Simulation summary

## monoclinic ScHfCo (C2/m, #12)
r2SCAN meta-GGA results
g(EF): 0.71 per eV per atom

## rhombohedral ordered Hf0.25Zr0.75Co2 (R3m, #160)
r2SCAN meta-GGA results
g(EF): 0.56 per eV per atom

## orthorhombic Pt3B (Imm2, #44)
r2SCAN meta-GGA results
g(EF): 0.41 per eV per atom

## cubic TaMnFeGa (F-43m, #216)
r2SCAN meta-GGA results
g(EF): 0.30 per eV per atom

## tetragonal MgTi2CoIr2Ga2 (P-4m2, #115)
r2SCAN meta-GGA results
g(EF): 0.45 per eV per atom

## hexagonal Zr2GaN (P6_3/mmc, #194)
r2SCAN meta-GGA results
g(EF): 0.31 per eV per atom

## W3Mo5 (Amm2)
r2SCAN meta-GGA results
g(EF): 0.44 per eV per atom

## tetragonal Pd2TiAl (P4/mmm, #123)
r2SCAN meta-GGA results
g(EF): 0.49 per eV per atom

## TaAuAl (I4mm)
r2SCAN meta-GGA results
g(EF): 0.56 per eV per atom

## cubic AgHf2S4 (Fd-3m, #227)
r2SCAN meta-GGA results
g(EF): 0.46 per eV per atom

## rhombohedral KSr3Cu4Cl12 (R32, #155)
r2SCAN+U+rVV10 results
g(EF): 0.65 per eV per atom

## hexagonal Mg4Ru2GeSi (P-6m2, #187)
r2SCAN meta-GGA results
g(EF): 0.55 per eV per atom

## Mg2Pt5ZnSi2 (P4/mbm)
r2SCAN meta-GGA results
g(EF): 0.41 per eV per atom

## monoclinic Sr2Pt2Bi (C2/c, #15)
r2SCAN+rVV10 results
g(EF): 0.48 per eV per atom

## monoclinic Sr4Rh2Ga3 (C2/m, #12)
r2SCAN meta-GGA results
g(EF): 0.55 per eV per atom

## cubic TiRhGa3 (Pm-3m, #221)
r2SCAN meta-GGA results
g(EF): 0.56 per eV per atom

## tetragonal BaFe2AmO5 (P4/mmm, #123)
r2SCAN+U results
g(EF): 0.061 per eV per atom

## monoclinic Sr3Cu2In3 (C2/m, #12)
r2SCAN meta-GGA results
g(EF): 0.48 per eV per atom

## tetragonal Y2ZrCo2 (P4/mbm, #127)
r2SCAN meta-GGA results
g(EF): 0.94 per eV per atom

## Ti4AuSnN2 (P-6m2)
r2SCAN meta-GGA results
g(EF): 0.49 per eV per atom

## orthorhombic Y3Co2Ge3 (Cmcm, #63)
r2SCAN meta-GGA results
g(EF): 0.32 per eV per atom

## WRhPdPt (P4mm)
r2SCAN meta-GGA results
g(EF): 0.72 per eV per atom

## orthorhombic Nb12MoSn3 (Pmmm, #47)
r2SCAN meta-GGA results
g(EF): 0.82 per eV per atom

## Sr2LaGaO (P4/mmm)
r2SCAN+rVV10 results
g(EF): 0.20 per eV per atom

## hexagonal PaOsSn (P-62m, #189)
r2SCAN meta-GGA results
g(EF): 0.37 per eV per atom

## rhombohedral Ca4AgCd3 (R-3m, #166)
r2SCAN meta-GGA results
g(EF): 0.49 per eV per atom

## tetragonal MgTaZn2 (P4/mmm, #123)
r2SCAN meta-GGA results
g(EF): 0.27 per eV per atom

## hexagonal Y3NiAl3Si2 (P-62m, #189)
r2SCAN meta-GGA results
g(EF): 0.40 per eV per atom

## orthorhombic Y2ScRu (Imm2, #44)
r2SCAN meta-GGA results
g(EF): 0.86 per eV per atom

## monoclinic Co3PdSb8 (P2/m, #10)
r2SCAN meta-GGA results
g(EF): 0.26 per eV per atom

## CeAc3N4 (Pmn21)
r2SCAN meta-GGA results
g(EF): 0.36 per eV per atom

## V2WMo (P4/mmm)
r2SCAN meta-GGA results
g(EF): 0.71 per eV per atom